Calculated properties

When NaCl-type scandium monoselenide is calculated with MS-PBEl, the density of states within about 0.4 eV of the Fermi level is 0.609 states/eV per atom.
When niobium substituting for titanium in TiSi2 (titanium disilicide) (space group P3212) (substituted fraction x = 1/9) is calculated with r2SCAN+SOC, the density of states within about 0.4 eV of the Fermi level is 0.360 states/eV per atom.
When Ti substituting for Al in Co2AlSi2 (space group P-3m1) (1 in 6) is calculated with DFT-r2SCAN, the density of states within about 0.4 eV of the Fermi level is 0.313 states/eV per atom.
When neutral carbon at an interstitial site in TiCu2Ge (space group P4/mmm) (simulation box of 32 atoms) is calculated with r2SCAN+D3(BJ)-ATM, the density of states within about 0.4 eV of the Fermi level is 0.457 states/eV per atom.
When Ta3TiV2C6 (space group P3m1) is calculated with MS1, the density of states within about 0.4 eV of the Fermi level is 0.390 states/eV per atom.
When strontium substituting for indium (3-fold site) in In3Se4 (space group R-3m) (substituted fraction x = 1/12) is calculated with optB88-vdW (remark: doubtful), the density of states within about 0.4 eV of the Fermi level is 0.209 states/eV per atom.
We ran rev-vdW-DF2 on a neutral Ti vacancy in TiIrSi (space group P31m) (27-atom cell) (remark: doubtful: the average over energy may be far from the value at the Fermi level itself, and can even change the other way) and found that its density of states within about 0.4 eV of the Fermi level is 0.589 states/eV per atom.
When neutral interstitial copper in Sc3Cu2Ga9 (space group Immm) (simulation box of 42 atoms) is calculated with DFT (LDA), the density of states within about 0.4 eV of the Fermi level is 0.340 states/eV per atom.
We ran SG4 on a neutral Al vacancy (site 2 of 4) in Hf3NbAl8 (space group R3m) (48-atom cell) and found that its density of states within about 0.4 eV of the Fermi level is 0.379 states/eV per atom.
We ran HSE12s on Ca2Ag5Zn2 (space group P4/mmm) and found that its density of states within about 0.4 eV of the Fermi level is 0.336 states/eV per atom.
We ran DFT-PBEsol on NbPt12Zn3 (space group P4/mmm) and found that its density of states within about 0.4 eV of the Fermi level is 0.653 states/eV per atom.
When Ti4N5 (space group I4/m) is calculated with r2SCAN+SOC, the density of states within about 0.4 eV of the Fermi level is 0.248 states/eV per atom.
When A15 V3Au is calculated with DFT-PBEsol, the density of states within about 0.4 eV of the Fermi level is 1.411 states/eV per atom.
When Hf4AuC2S (space group P-6m2) is calculated with optB88-vdW, the density of states within about 0.4 eV of the Fermi level is 0.424 states/eV per atom.
We ran vdW-DF3-opt1 on sulfur substituting for nitrogen in Ta4Al2CN (space group P-3m1) (substituted fraction x = 1/4) and found that its density of states within about 0.4 eV of the Fermi level is 0.375 states/eV per atom.
We ran DFT-PBEsol on IrIn8O8 (space group I4/mmm) and found that its density of states within about 0.4 eV of the Fermi level is 0.329 states/eV per atom, its spin polarisation near the Fermi level is -3.22 % and its largest spin moment on one atom is 0.021 μB.
We ran HSE06+D3(BJ) on bismuth substituting for titanium in CdI2-type titanium(IV) telluride (substituted fraction x = 1/9) and found that its density of states within about 0.4 eV of the Fermi level is 0.278 states/eV per atom.
When PuCl3 (plutonium(III) chloride) (space group P63/m) is calculated with LDA+U (remark: doubtful), the density of states within about 0.4 eV of the Fermi level is 0.652 states/eV per atom and the spin polarisation near the Fermi level is 100 %.
We ran HSE03 on a neutral zinc vacancy (site 3 of 3) in Rh3Zn2Al (space group Cmmm) (simulation box of 36 atoms) and found that its density of states within about 0.4 eV of the Fermi level is 0.339 states/eV per atom.
We ran rev-vdW-DF2 on platinum substituting for palladium (next to 6 Sn and 3 Y) in YPdSn (space group P31m) (substituted fraction x = 1/9) and found that its density of states within about 0.4 eV of the Fermi level is 0.416 states/eV per atom.
We ran DFT-PBEsol on Ti2NiB2 (space group P4/mbm) and found that its density of states within about 0.4 eV of the Fermi level is 0.609 states/eV per atom.
We ran DFT-r2SCAN on silver substituting for polonium in Hg2PoTe (space group P4/mmm) (substituted fraction x = 1/8) and found that its density of states within about 0.4 eV of the Fermi level is 0.498 states/eV per atom.
We ran DFT-PBEsol on neutral interstitial gallium in Mg6InGa5 (space group C2/m) (simulation box of 24 atoms) and found that its density of states within about 0.4 eV of the Fermi level is 0.360 states/eV per atom.
When Mg6In2N (space group Fm-3m) is calculated with DFT (LDA), the density of states within about 0.4 eV of the Fermi level is 0.385 states/eV per atom.
We ran DFT-r2SCAN on SrCaAuSi3 (space group Fmmm) and found that its density of states within about 0.4 eV of the Fermi level is 0.192 states/eV per atom.
When La2Y4Sn3O2 (space group I4/mmm) is calculated with MS1, the density of states within about 0.4 eV of the Fermi level is 0.523 states/eV per atom.
When Sr2Zn6In (space group P-3m1) is calculated with WC, the density of states within about 0.4 eV of the Fermi level is 0.454 states/eV per atom.
We ran DFT-PBEsol on LaCu4Al8 (space group C2/m) and found that its density of states within about 0.4 eV of the Fermi level is 0.298 states/eV per atom.
We ran DFT (LDA) on iron substituting for molybdenum in MoNi2Si3 (space group Pmc21) (substituted fraction x = 1/4) and found that its density of states within about 0.4 eV of the Fermi level is 0.347 states/eV per atom, its spin polarisation near the Fermi level is 3.60 %, its net spin moment of the cell is 1.081 μB and its largest spin moment on one atom is 0.868 μB.
We ran DFT-PBEsol on lead substituting for indium in D019 Ti3In (substituted fraction x = 1/6) and found that its density of states within about 0.4 eV of the Fermi level is 1.209 states/eV per atom.
We ran DFT-r2SCAN on PtCo3 (space group Fmmm) and found that its density of states within about 0.4 eV of the Fermi level is 0.856 states/eV per atom, its spin polarisation near the Fermi level is -71.59 %, its shear modulus (Hill average) is 79.38 GPa, its Young's modulus (Hill average) is 210.9 GPa, its largest spin moment on one atom is 2.083 μB and its Poisson's ratio (Hill average) is 0.329.
When Ga substituting for Au in purple plague (AuAl2) (space group Fm-3m) (7.69% Ga) is calculated with DFT-r2SCAN, the density of states within about 0.4 eV of the Fermi level is 0.258 states/eV per atom.